alpha-alumina (R$\bar{3}$c, #167), complex of O-site C and O-site C, charge -1, spin 1/2, about C1 symmetry, nucleus: Al with 5 O at 1.81 to 2.12 Å and 1 C at 1.99 Å, 1.99 Å from the atom with the most spin by HSE06 (remark: the isotropic part lacks core polarization) -> principal ²⁷Al hyperfine coupling of smallest magnitude 10.4 MHz, ²⁷Al principal hyperfine constant A$_{ii}$ (middle in magnitude) 11.2 MHz, principal ²⁷Al hyperfine coupling of largest magnitude 19.9 MHz
wurtzite aluminum nitride (P6$_{3}$mc, #186), complex of Al-site B and Al-site Li, charge 0, spin 1, about C1 symmetry, nucleus: Al with 4 N at 1.87 to 1.91 Å, 4.57 Å from the atom with the most spin by HSE06 (remark: the isotropic part lacks core polarization) -> principal ²⁷Al hyperfine coupling of smallest magnitude -11.9 MHz, ²⁷Al principal hyperfine constant A$_{ii}$ (middle in magnitude) -13.2 MHz, principal ²⁷Al hyperfine coupling of largest magnitude -13.6 MHz